{"formula": "4-layer stack of H-MoTe2 in AbA BcB CbC BcB stacking", "case": "sites lettered from the bottom, anions in capitals", "xc": "rev-vdW-DF2 with spin-orbit coupling", "remark": "not checked against measurements", "CBM weight on layer 1 from the bottom [%]": 15, "CBM weight on layer 2 from the bottom [%]": 32, "CBM weight on layer 3 from the bottom [%]": 38, "CBM weight on layer 4 from the bottom [%]": 16}
{"formula": "WSe2 (4 layers, AbA CaC AbA BcB polytype)", "case": "sites lettered from the bottom, anions in capitals", "xc": "rev-vdW-DF2 with spin-orbit coupling", "remark": "not checked against measurements", "CBM weight on layer 1 from the bottom [%]": 17, "CBM weight on layer 2 from the bottom [%]": 46, "CBM weight on layer 3 from the bottom [%]": 29, "CBM weight on layer 4 from the bottom [%]": 8}
{"formula": "4-layer stack of GaS in AbbA BccB AbbA BccB stacking", "case": "sites lettered from the bottom, anions in capitals", "xc": "r2SCAN+rVV10", "remark": "not checked against measurements", "CBM weight on layer 1 from the bottom [%]": 6, "CBM weight on layer 2 from the bottom [%]": 46, "CBM weight on layer 3 from the bottom [%]": 40, "CBM weight on layer 4 from the bottom [%]": 8}
{"formula": "WS2 with 4 layers stacked AbA, CaC, AbA, BaB from the bottom up", "case": "sites lettered from the bottom, anions in capitals", "xc": "rev-vdW-DF2 with spin-orbit coupling", "remark": "not checked against measurements", "CBM weight on layer 1 from the bottom [%]": 17, "CBM weight on layer 2 from the bottom [%]": 49, "CBM weight on layer 3 from the bottom [%]": 29, "CBM weight on layer 4 from the bottom [%]": 5}
{"formula": "a 4-layer stack of GaSe in AbbA BccB AbbA BccB stacking", "case": "sites lettered from the bottom, anions in capitals", "xc": "rev-vdW-DF2 with spin-orbit coupling", "remark": "not checked against measurements", "CBM weight on layer 1 from the bottom [%]": 22, "CBM weight on layer 2 from the bottom [%]": 29, "CBM weight on layer 3 from the bottom [%]": 29, "CBM weight on layer 4 from the bottom [%]": 20}
{"formula": "4-layer stack of InSe in AbbA BccB CaaC AbbA stacking", "case": "sites lettered from the bottom, anions in capitals", "xc": "r2SCAN+rVV10", "remark": "not checked against measurements", "CBM weight on layer 1 from the bottom [%]": 18, "CBM weight on layer 2 from the bottom [%]": 30, "CBM weight on layer 3 from the bottom [%]": 31, "CBM weight on layer 4 from the bottom [%]": 21}
{"formula": "4-monolayer MoS2 film in the AbA/BcB/CaC/AbA configuration", "case": "sites lettered from the bottom, anions in capitals", "xc": "rev-vdW-DF2 with spin-orbit coupling", "remark": "not checked against measurements", "CBM weight on layer 1 from the bottom [%]": 34, "CBM weight on layer 2 from the bottom [%]": 41, "CBM weight on layer 3 from the bottom [%]": 20, "CBM weight on layer 4 from the bottom [%]": 4}
{"formula": "4-layer stack of WSi2N4 in AbBcBbA BcCaCcB AbBcBbA BcCaCcB stacking", "case": "sites lettered from the bottom, anions in capitals", "xc": "HSE06 on r2SCAN+rVV10 geometries", "remark": "not checked against measurements", "CBM weight on layer 1 from the bottom [%]": 0.00, "CBM weight on layer 2 from the bottom [%]": 100, "CBM weight on layer 3 from the bottom [%]": 0.00, "CBM weight on layer 4 from the bottom [%]": 0.00}
{"formula": "a 4-layer stack of MoSe2 in AbA CaC AbA BcB stacking", "case": "sites lettered from the bottom, anions in capitals", "xc": "r2SCAN+rVV10", "remark": "not checked against measurements", "CBM weight on layer 1 from the bottom [%]": 16, "CBM weight on layer 2 from the bottom [%]": 46, "CBM weight on layer 3 from the bottom [%]": 30, "CBM weight on layer 4 from the bottom [%]": 8}